Computed values

## thermal ALD of Ir on Ir(100) from Ir(CH2CHCHCH2)Cp, then NH3, doses: 10 Pa for 2 s then 100 Pa for 10 s, with 5 s purges
a mean-field microkinetic model on rev-vdW-DF2 (worse than guessing on published processes) results
remark: this model missed its lab check; the model has no sink for the precursor's carbon, so any that stays limits growth; no sign that the precursor is stable; rests on which adsorbates are assumed to crowd each other; the precursor may go on decomposing, so the real window may end far lower; the film may be impure
atomic layer deposition window, upper temperature (scanned 50–400 °C): 400 °C